clean MgO(100) slab, surface Mg atom (bonded to 5 O, and to Si of the adsorbate; 0.1 Å above the adsorbate-free surface's top heavy atom) beside the adsorbed product of the step Si2Cl6 → SiCl3* + SiCl3* (SiCl3 = trichlorosilyl), coverage 0.71 per nm² by r²SCAN ΔSCF on r²SCAN+rVV10 geometries (remark: its lab check passed, but had no case like this; its calibration, in a metal, may not carry over; the product may have lower forms) → core-level Mg 2p3/2 binding energy (from the vacuum level of the adsorbate-free surface, calibrated to one measured line) 53.72 eV
hydroxylated wurtzite ZnO(10-10) (OH_t 3.0 nm⁻², OH_br 3.0 nm⁻², H2O 3.0 nm⁻²), Mg atom (in C5H5Mg; bonded to 5 C, and to 3 O of the surface) of the adsorbed product of the step O-H* + MgCp2 → O-Mg(C5H5)* + CpH, coverage 0.75 per nm² by PBEsol ΔSCF on r²SCAN+rVV10 geometries (remark: its lab check passed, but had no case like this; its calibration, in a metal, may not carry over; the product may have lower forms) → core-level Mg 2p3/2 binding energy (from the vacuum level of the adsorbate-free surface, calibrated to one measured line) 54.56 eV